Calculated properties

Cs2K3IrO6 (C2/m) | r2SCAN | magnetic moment per atom: 0.00 Bohr magnetons per atom
Ta3Mo2Cr (Cmmm) | r2SCAN | magnetic moment per atom: 0.00 Bohr magnetons per atom
Fe2MoO4 (C2/m) | r²SCAN+U | magnetic moment per atom: 0.14 Bohr magnetons per atom [experimental value: Fe2MoO4 (inverse spinel, Fd-3m): saturation moment per atom = 0.0257 μB (0 K)]
Te1 Ti2 (Pnnm) | r2SCAN | magnetic moment per atom: 0.00 Bohr magnetons per atom